## Mn5Pd (space group P-3m1)
DFT (PBEsol) results
atomic volume: 11 Å³/atom

## Co3 Ir1 Si4 (space group R3, #146), +1% uniaxial strain along [0001]
r2SCANh results
theoretical Eg: 0.0 eV